DFT results

- Ti8V4PdAu3 [Cm]: HSE12s (remark: doubtful: it includes the strain energy of another functional's geometry) Ti$_2$VAu–Ti$_2$VPd mixing energy (Ama2 endmembers as reference) -2.708 meV per atom